| crystal | space group | system | theory | remark | result |
|---|---|---|---|---|---|
| monoclinic HfO2 | P21/c | P on Hf's site, charge 0, spin 1/2, about C1 symmetry | r²SCAN on HSE06 geometries | this charge is never the stable one | net spin on all the Hf atoms 0.02 electrons; net spin on all the O atoms 0.42 electrons; net spin on all the P atoms 0.56 electrons |
| hafnon (HfSiO4) | - | H_i, net spin moment: 0 μB for charge +1, 1 μB for charge 0 | HSE06 | one charge is never the lowest (negative U) | transition level above valence band (+1/0) 6.11 eV; transition level below conduction band (+1/0) 1.14 eV |
| a free-standing (110) film of 6 cation layers cut from monoclinic (P21/c) ZrO2 | - | bare | r²SCAN+rVV10 | not checked against measurements; the k-mesh can miss a band edge | ionisation energy (mean of both faces) 6.08 eV; electron affinity (mean of both faces) 1.88 eV; theoretical band gap (counting any surface states) 4.19 eV |
| Sn(OtBu)4 adsorbed on α-cristobalite SiO2(101) with 4.9 single silanols per nm² | - | molecular adsorption, coverage 0.61 nm⁻² | rev-vdW-DF2//r²SCAN+rVV10 | the same calculation in r2SCAN+rVV10 missed its lab check | adsorption energy (negative if bound) -1.08 eV |
| the gas-phase reaction Al(N(CH3)2)2(CH3O) → Al(N(CH3)2)2 + CH3O | - | - | r²SCAN+rVV10//PBE0-D3(BJ) | not checked against measurements | reaction enthalpy at 298 K 447.9 kJ/mol |
| substitutional defect Zn_Sn in an unsupported SnO sheet one monolayer thick | - | - | HSE06 | such values missed their lab check | transition level above valence band (0/-1) 3.34 eV; transition level below conduction band (0/-1) 0.66 eV; transition level relative to the vacuum level (0/-1) -2.76 eV |
| beta-Si3N4 | P63/m | Pt on Si's site, in its lowest form at each charge | HSE06 | not checked against measurements | relaxation volume (charge 0) 5.6 Å³; slope of the formation energy with tensile biaxial strain in the (001) plane (charge 0) -166 meV/%; slope of the formation energy with tensile strain under uniaxial stress along [100] (charge 0, minimum over orientations) -232 meV/%; slope of the formation energy with tensile strain under uniaxial stress along [100] (charge 0, maximum over orientations) 58 meV/% |
| amorphous In-Ga oxide (In:Ga = 1:5) | - | Ga atom (bonded to 4 O; 3.40 Å from the defect) at an O vacancy (charge +2; the missing O was bonded to 1 In and 2 Ga; nearest metals Ga at 2.0 Å, In at 2.4 Å, Ga at 2.5 Å, Ga at 3.4 Å and Ga at 3.7 Å) | r2SCAN | such values missed their lab check; a learned potential made the glass; the structure isn't a minimum in HSE06; includes a lasting rearrangement of the glass | quadrupole coupling C_Q of ⁷¹Ga 12.4 MHz; field-gradient asymmetry η 0.82 |